First-principles data

HSE06 hybrid DFT run on ordered Mg₀.₄Zn₀.₆S (Imm2, #44), +0.5% uniaxial strain along [010] finished: calculated band gap = 3.66 eV